Crystal  Space group  Theory  Result
PtHfS2Se2  No. 44  MACE-MPA-0 (machine-learned potential)  G_VRH 15.30 GPa; Young's modulus (Voigt–Reuss–Hill average) 40.63 GPa; Poisson's ratio (Voigt–Reuss–Hill average) 0.328; polycrystalline longitudinal sound velocity 2.884 km s⁻¹; shear sound speed (polycrystalline) 1.459 km s⁻¹; Θ_D (elastic) 171.4 K
MoGdC3  No. 59  PBE+U  a-axis length 3.330 Å; unit-cell parameter b 5.441 Å; unit-cell edge length c 6.951 Å